According to r2SCAN on HSE06 geometries, a Re dopant on a Si site (Re_Si) in 4H-SiC (4H polytype, charge +2, spin 1/2, on the quasi-cubic site of Si, about C1 symmetry, nucleus: C with 3 Si at 1.92 to 1.94 Å and 1 Re at 1.94 Å, 1.94 Å from the atom with the most spin) (remark: in a test radical the isotropic part was over 25% off the all-electron value) has an isotropic ¹³C hyperfine coupling a of -10.1 MHz and an axial ¹³C hyperfine coupling b (A∥ = a + 2b) of 3.61 MHz.